Relaxed structures from a DFT study of the etch step CF3I(g) → CF3 (on 1 O and 1 Zr) + I (on 2 Zr), with the surface's O-Zr formed (CF3I breaking its C-I bond) on bare monoclinic ZrO2(001)

They can include metastable forms and reference structures, such as a clean host or a free molecule. Learned potentials proposed many of the starting structures, and made any amorphous part.

A slab (CF3IO64Zr32), relaxed in r2SCAN+rVV10 with the first 24 atoms held:
101
Lattice="10.2553 0 0 0 10.4642 0 0 0 27.5" pbc="T T F"
O 4.068 3.734 6
O 9.196 3.734 6
O 4.068 8.966 6
O 9.196 8.966 6
O 1.314 1.067 6.239
O 6.441 1.067 6.239
O 1.314 6.299 6.239
O 6.441 6.299 6.239
Zr 2.827 5.001 6.896
Zr 7.954 5.001 6.896
Zr 2.827 10.233 6.896
Zr 7.954 10.233 6.896
Zr 0.121 2.426 7.085
Zr 5.249 2.426 7.085
Zr 0.121 7.658 7.085
Zr 5.249 7.658 7.085
O 1.55 3.726 7.686
O 6.678 3.726 7.686
O 1.55 8.959 7.686
O 6.678 8.959 7.686
O 3.697 1.302 7.989
O 8.825 1.302 7.989
O 3.697 6.534 7.989
O 8.825 6.534 7.989
O 3.952 3.989 8.612
O 9.08 3.99 8.613
O 3.952 9.223 8.615
O 9.083 9.222 8.609
O 0.93 1.583 8.971
O 6.056 1.585 8.971
O 0.931 6.815 8.968
O 6.059 6.815 8.968
Zr 2.489 2.841 9.507
Zr 7.617 2.84 9.504
Zr 2.488 8.073 9.506
Zr 7.62 8.072 9.502
Zr 4.81 0.238 9.812
Zr 9.938 0.235 9.811
Zr 4.812 5.467 9.808
Zr 9.938 5.47 9.81
O 1.23 4.186 10.339
O 6.359 4.184 10.34
O 1.23 9.417 10.342
O 6.364 9.423 10.33
O 3.267 1.328 10.737
O 8.399 1.332 10.734
O 3.272 6.561 10.731
O 8.401 6.564 10.731
O 3.612 3.894 11.248
O 8.739 3.901 11.248
O 8.75 9.134 11.239
O 3.614 9.131 11.252
O 0.531 6.285 11.642
O 5.653 6.274 11.64
O 0.524 1.047 11.65
O 5.649 1.043 11.651
Zr 2.08 5 12.169
Zr 7.203 4.996 12.171
Zr 2.082 10.235 12.172
Zr 7.205 10.225 12.163
Zr 4.39 2.387 12.488
Zr 9.519 2.396 12.478
Zr 4.397 7.62 12.475
Zr 9.536 7.635 12.476
O 0.815 3.664 13.011
O 5.947 3.654 13.015
O 0.847 8.882 13.021
O 5.968 8.862 12.986
O 2.924 1.24 13.382
O 8.043 1.252 13.371
O 2.932 6.479 13.371
O 8.07 6.481 13.363
O 3.186 3.932 13.974
O 8.313 3.934 13.987
O 3.199 9.17 14.013
O 8.327 9.167 13.955
O 0.188 1.522 14.308
O 5.32 1.511 14.319
O 5.34 6.735 14.291
O 0.219 6.756 14.307
Zr 1.627 2.823 14.889
Zr 6.754 2.814 14.896
Zr 6.794 8.023 14.865
Zr 1.631 8.071 14.916
Zr 4.051 0.228 15.126
Zr 9.149 0.251 15.076
Zr 4.064 5.456 15.072
Zr 9.198 5.464 15.077
O 5.564 4.173 15.749
O 0.37 9.4 15.722
O 5.645 9.404 15.703
O 0.445 4.181 15.752
O 7.927 1.524 15.994
O 2.826 1.571 15.977
O 2.837 6.722 15.99
O 7.958 6.721 15.98
I 3.053 9.208 17.854
F 0.936 0.774 18.105
C 1.999 0.417 18.806
F 2.804 1.452 18.952
F 1.6 0.006 20.007

A slab (CF3IO64Zr32), relaxed in r2SCAN+rVV10 with the first 24 atoms held:
101
Lattice="10.2553 0 0 0 10.4642 0 0 0 27.5" pbc="T T F"
O 4.068 3.734 6
O 9.196 3.734 6
O 4.068 8.966 6
O 9.196 8.966 6
O 1.314 1.067 6.239
O 6.441 1.067 6.239
O 1.314 6.299 6.239
O 6.441 6.299 6.239
Zr 2.827 5.001 6.896
Zr 7.954 5.001 6.896
Zr 2.827 10.233 6.896
Zr 7.954 10.233 6.896
Zr 0.121 2.426 7.085
Zr 5.249 2.426 7.085
Zr 0.121 7.658 7.085
Zr 5.249 7.658 7.085
O 1.55 3.726 7.686
O 6.678 3.726 7.686
O 1.55 8.959 7.686
O 6.678 8.959 7.686
O 3.697 1.302 7.989
O 8.825 1.302 7.989
O 3.697 6.534 7.989
O 8.825 6.534 7.989
O 3.952 3.989 8.612
O 9.08 3.991 8.613
O 3.951 9.223 8.615
O 9.082 9.222 8.609
O 0.93 1.583 8.97
O 6.056 1.585 8.971
O 0.93 6.816 8.968
O 6.059 6.815 8.968
Zr 2.489 2.841 9.507
Zr 7.617 2.841 9.505
Zr 2.487 8.073 9.506
Zr 7.62 8.072 9.502
Zr 4.81 0.238 9.812
Zr 9.938 0.236 9.811
Zr 4.812 5.467 9.808
Zr 9.938 5.47 9.81
O 1.23 4.186 10.339
O 6.359 4.184 10.341
O 1.23 9.417 10.342
O 6.364 9.424 10.331
O 3.267 1.328 10.737
O 8.399 1.333 10.733
O 3.272 6.561 10.731
O 8.401 6.565 10.731
O 3.612 3.894 11.248
O 8.739 3.902 11.249
O 8.749 9.134 11.239
O 3.613 9.132 11.253
O 0.524 1.048 11.649
O 0.531 6.286 11.642
O 5.654 6.276 11.639
O 5.648 1.044 11.651
Zr 2.079 5 12.169
Zr 7.203 4.997 12.172
Zr 2.082 10.236 12.172
Zr 7.205 10.225 12.164
Zr 4.389 2.388 12.488
Zr 9.519 2.396 12.478
Zr 4.398 7.62 12.474
Zr 9.536 7.636 12.476
O 0.813 3.666 13.012
O 5.946 3.655 13.015
O 0.846 8.884 13.022
O 5.967 8.863 12.986
O 2.923 1.242 13.381
O 8.043 1.252 13.37
O 2.932 6.479 13.37
O 8.069 6.484 13.364
O 3.185 3.934 13.974
O 8.311 3.937 13.989
O 3.197 9.173 14.014
O 8.326 9.169 13.956
O 0.187 1.523 14.308
O 5.318 1.513 14.32
O 5.339 6.736 14.29
O 0.219 6.758 14.307
Zr 1.628 2.823 14.889
Zr 6.749 2.82 14.898
Zr 6.795 8.022 14.865
Zr 1.627 8.076 14.918
Zr 4.052 0.227 15.127
Zr 9.145 0.255 15.075
Zr 4.059 5.461 15.072
Zr 9.2 5.464 15.077
O 0.365 9.404 15.725
O 5.646 9.403 15.702
O 0.447 4.181 15.754
O 5.558 4.177 15.75
O 7.922 1.529 15.993
O 2.827 1.572 15.975
O 2.832 6.727 15.99
O 7.959 6.719 15.981
I 3.055 9.226 17.859
F 0.938 0.792 18.108
C 2.009 0.446 18.801
F 2.813 1.484 18.928
F 1.625 0.047 20.012
